{"formula": "Rb2Na2Mg3CdBi4", "sg": "No. 42", "xc": "PET-MAD-S 1.6 (machine-learned potential)", "shear modulus (Hill average) [GPa]": 11.16, "Young's modulus (Hill average) [GPa]": 27.99, "highest zone-centre vibration of the computed cell [cm⁻¹]": 267.9, "energy of mixing from RbNaMg2Bi2 and RbNaCd2Bi2 in the P4mm structure [meV/atom]": -3.723, "Poisson's ratio (Hill average)": 0.254, "longitudinal speed of sound in a polycrystal [km/s]": 2.580}
{"formula": "TaRh2Al", "sg": "P4/mmm", "xc": "PET-OMAD-S (machine-learned potential)", "shear modulus (Hill average) [GPa]": 102.6, "Young's modulus (Hill average) [GPa]": 265.6, "elastic constant C11 [GPa]": 365.6, "elastic constant C12 [GPa]": 119.9, "elastic constant C13 [GPa]": 159.9, "elastic constant C33 [GPa]": 319.7}
{"formula": "In6AlP2As5", "sg": "No. 160", "xc": "DFT (PBEsol)", "shear modulus (Hill average) [GPa]": 29.16, "Young's modulus (Hill average) [GPa]": 75.36, "elastic constant C11 [GPa]": 105.2, "elastic constant C12 [GPa]": 41.27, "elastic constant C13 [GPa]": 34.28}
{"formula": "Ta4Mo", "sg": "R-3m", "xc": "EAM (force field)", "shear modulus (Hill average) [GPa]": 77.66, "Young's modulus (Hill average) [GPa]": 206.6, "elastic constant C11 [GPa]": 314.7, "elastic constant C12 [GPa]": 153.7, "elastic constant C13 [GPa]": 140.0, "elastic constant C33 [GPa]": 330.7}